DFT results

Pd3In (Pm-3m), (311) surface, 4.8 Å film | HISS | electronic density of states near the Fermi level (within about 0.2 eV): 0.300 states/eV per atom
Sr₂Pt₂In (#15), (100) surface, 5.0 Å film | PBEsol (remark: doubtful) | electronic density of states near the Fermi level (within about 0.2 eV): 0.589 states/eV per atom
AuAsTe (#12) | PBEsol | electronic density of states near the Fermi level (within about 0.2 eV): 0.279 states/eV per atom
Zr₄CN₃ (#164), (112̄0) surface, 4.8 Å film | HSE06 | electronic density of states near the Fermi level (within about 0.2 eV): 0.508 states/eV per atom
ScTeSe4 (C2/m), sheet, 3 layers | r²SCAN+rVV10 (remark: doubtful: the cells may differ in a second way, such as a distortion that only some of them made, so their differences needn't come from the stated change) | electronic density of states near the Fermi level (within about 0.2 eV): 0.284 states/eV per atom
InSn (#187), (112̄0) surface, 4.9 Å film | LDA (remark: doubtful) | electronic density of states near the Fermi level (within about 0.2 eV): 0.626 states/eV per atom
Y4NbN5 (I4), (110) surface, 10.6 Å film | r²SCAN+SOC | electronic density of states near the Fermi level (within about 0.2 eV): 0.353 states/eV per atom
niobium digermanide (NbGe₂) (#181), (0001) surface, 6.8 Å film | r²SCAN+SOC | electronic density of states near the Fermi level (within about 0.2 eV): 0.886 states/eV per atom
VCo₄Al₅ (#123), (110) surface, 7.9 Å film | r2SCAN | electronic density of states near the Fermi level (within about 0.2 eV): 0.634 states/eV per atom
Ti₂Mo₃ (#12), (100) surface, 19.0 Å film | r²SCAN+rVV10 | electronic density of states near the Fermi level (within about 0.2 eV): 0.981 states/eV per atom
D019 Fe₃Ge (#194), (101̄1) surface, 12.0 Å film | WC | electronic density of states near the Fermi level (within about 0.2 eV): 0.900 states/eV per atom | spin polarization near the Fermi level: -14.79 % | highest spin magnetic moment among all atomic sites: 2.358 μ_B
SrPt2In2 (C2/m), (110) surface, 12.1 Å film | r2SCAN | electronic density of states near the Fermi level (within about 0.2 eV): 0.477 states/eV per atom
Ag₃Sn, film, in (100) orientation,, about 9 Å thick ({11-20} on the underlying hexagonal axes), with Cu for the outermost Ag | N12 (remark: doubtful) | electronic density of states near the Fermi level (within about 0.2 eV): 0.450 states/eV per atom
BaLaAu₄ (#191), (112̄0) surface, 7.1 Å film | SOGGA (remark: doubtful) | electronic density of states near the Fermi level (within about 0.2 eV): 0.488 states/eV per atom
dihafnium sulfide (Hf₂S) (#194), (101̄1) surface, 11.2 Å film | PBEsol | electronic density of states near the Fermi level (within about 0.2 eV): 0.692 states/eV per atom
Ni2MnGa (I4/mmm), (100) surface, 7.5 Å film | r2SCAN | electronic density of states near the Fermi level (within about 0.2 eV): 0.562 states/eV per atom | spin polarization near the Fermi level: -21.09 % | highest spin magnetic moment among all atomic sites: 4.100 μ_B